Computed values

r2SCAN on r2SCAN+rVV10 geometries run on silicon-rich hydrogenated amorphous silicon nitride (SiN:H) with 13% H (modelled as Si52N56H16), one NH3 molecule (remark: not checked against measurements; the glass is a bond-switching model; for the intact gas, which may also react with the glass; in some cells the gas only turns or shifts at the saddle, or a lower path may be missing, or the gas reacts beyond the saddle, or one of the path's saddles is unconfirmed, so the barrier may be too low) finished: median activation energy of permeability for 5 model cells (peak of the lowest-barrier path across the glass, gas-phase reference) = 3.47 eV, energy barrier for diffusion along the easiest path through the glass (highest point minus lowest-energy site, median of 5 supercells) = 3.81 eV
r2SCAN on r2SCAN+rVV10 geometries run on amorphous Sc2O3, one Kr atom, at one cell's bottleneck, in a ring of 5 Sc and 5 O atoms, centred 0.7 Å from the nearest atom of the undisturbed glass, closest contact Kr to Sc 2.52 Å (remark: not checked against measurements; a learned potential made the glass; bonds of the glass change; counted from a lower form of the glass; one of the path's saddles is unconfirmed, so the barrier may be too low; a lower path may be missing) finished: percolation barrier for permeation through the glass, measured from the free gas = 6.87 eV, percolation barrier for diffusion through the glass, measured from the deepest site = 4.26 eV
PBE0-D3(BJ) on r2SCAN+rVV10 geometries run on amorphous Y₂Si₂O₇ network, one N2 molecule, at one cell's bottleneck, in a ring of 3 Y, 2 Si and 5 O atoms, centred 1.74 Å from the nearest atom of the undisturbed glass, closest contact N to O 2.27 Å (remark: not checked against measurements; a learned potential made the glass; bonds of the glass change; a lower path may be missing) finished: percolation barrier for permeation through the glass, measured from the free gas = 2.78 eV, percolation barrier for diffusion through the glass, measured from the deepest site = 2.38 eV
PBE0-D3(BJ) on r2SCAN+rVV10 geometries run on amorphous Al₂O₃ network, one triplet O2 molecule (remark: not checked against measurements; a learned potential made the glass; the search can miss sites where the gas takes an electron or reacts; for the intact gas, which may also react with the glass; in some cells the gas reacts beyond the saddle, or the gas is partly an ion, which semilocal DFT favours, or some of the gas's spin passes to the glass, or a lower path may be missing, or what the saddle joins is unconfirmed, or the barrier is only a lower bound for its path, or the top is approximate, as no saddle converged, or the gas only turns or shifts at the saddle) finished: median activation energy of permeability for 5 model cells (peak of the lowest-barrier path across the glass, gas-phase reference) = 4.94 eV, energy barrier for diffusion along the easiest path through the glass (highest point minus lowest-energy site, median of 5 supercells) = 4.25 eV
rev-vdW-DF2 on r2SCAN+rVV10 geometries run on amorphous TiSi₂O₆ network, one NO molecule, at one cell's bottleneck, in a ring of 2 Ti, 4 Si and 6 O atoms, centred 1.88 Å from the nearest atom of the undisturbed glass, closest contact N to O 2.46 Å (remark: not checked against measurements; a learned potential made the glass; the search can miss sites where the gas takes an electron or reacts) finished: percolation barrier for permeation through the glass, measured from the free gas = 0.84 eV
r2SCAN on r2SCAN+rVV10 geometries run on amorphous GeS2, one H2O molecule, at one cell's bottleneck, centred 1.6 Å from the nearest atom of the undisturbed glass, closest contact H to S 2.27 Å (remark: not checked against measurements; a learned potential made the glass; a lower path may be missing) finished: percolation barrier for permeation through the glass, measured from the free gas = 0.20 eV, percolation barrier for diffusion through the glass, measured from the deepest site = 0.85 eV
r2SCAN+rVV10 run on amorphous As₂Se₃ network, one CH4 molecule, at the bottleneck of one simulation cell, centered 1.76 Å from the nearest atom of the unperturbed glass, shortest guest–host contact H···As 2.49 Å (remark: not checked against measurements; a learned potential made the glass; one of the path's saddles is unconfirmed, so the barrier may be too low; a lower path may be missing) finished: percolation barrier for permeation through the glass, measured from the free gas = 1.08 eV, percolation barrier for diffusion through the glass, measured from the deepest site = 1.13 eV, ZPE correction to the permeation barrier = 0.07 eV
PBE0-D3(BJ) on r2SCAN+rVV10 geometries run on amorphous GeSe₂ network, one triplet O2 molecule, at the bottleneck of one simulation cell, centered 2.12 Å from the nearest atom of the unperturbed glass, shortest guest–host contact O···Se 2.76 Å (remark: not checked against measurements; a learned potential made the glass; the search can miss sites where the gas takes an electron or reacts; the top is approximate, as no saddle converged) finished: percolation barrier for permeation through the glass, measured from the free gas = 0.77 eV, percolation barrier for diffusion through the glass, measured from the deepest site = 0.88 eV